Calculated properties

crystal; symmetry; case; theory; result
Pb2 S1 Se1; P4/mmm, #123; -; PBEsol; cell volume per atom 27.6 A^3/atom
N5 Nb2 Ti2 V1; I4mm, #107; (100) biaxial strain, ε = -2%; PBEsol; calculated bandgap 0.00 eV